Compound; Symmetry; Case; Theory; Result
ZrTa4Mo; Amm2; -1.5% biaxial strain in the (010) plane; r²SCAN; "average DOS within approximately ±0.2 eV of the Fermi level 1.282 states/eV per atom; strain energy per atom 5.872 meV/atom; mean in-plane stress σ_∥ (positive = tensile) -3.371 GPa"
trigonal Pt2Ni3Pb4; P3m1, No. 156; -; r2SCAN+SOC; average DOS within approximately ±0.2 eV of the Fermi level 0.510 states/eV per atom